PBEsol + non-self-consistent spin-orbit coupling on rescaled r2SCAN geometries gives a freestanding 1.94 nm (100) film of iridium silicide IrSi [Pnma, orthorhombic] (21 atomic layers, both faces Si-terminated and cut 1.00 Å above the next Ir layer, 300 K, current along [001]) (remark: not checked against measurements) a width-normalised Sharvin conductance GSh/W of 9.29 G₀/nm, a ballistic Landauer conductance per cross-sectional area G/A of 0.372 ×10¹⁵ S/m², a per-area ballistic conductance ratio (G/A)/(G/A)_bulk of 1.19 and a relative conductivity σ/σ_bulk (constant-τ approximation, same τ for both) of 1.10.